Computed values

Formula & Case & Method & Remark & Result \\
\hline
(2×2) GaAs(100) capped by As dimers, one H per dimer & etch step *Ga + *AsH + HF(g) + NH3(g) → *Ga-F + *AsH-H + NH3(g) (HF splitting its H-F bond over Ga and AsH, with NH3 as the proton's relay), surface area of 1.28 nm² per cell & RPBE//r2SCAN+rVV10 & not checked against measurements & co-adsorption energy of both molecules before reaction (negative if bound) -0.32 eV; energy of reaction between the separated reactants and the separated products -0.09 eV; reaction energy to the adsorbed products, referenced to the separated reactants, excluding desorption 0.01 eV; desorption energy (E$_{des}$) of the gas-phase product -0.09 eV \\
reaction Ru(cymene)(chd)* → Ru(cymene)* + chd* on Ru(10-11) & chd: 1,3-cyclohexadiene, cymene: p-cymene & RPBE//rev-vdW-DF2 & the path may rise further; only an estimate, as no saddle converged; the reactant is unbound in this method, so this means little & barrier height from the adsorbed reactant to the transition state 1.08 eV \\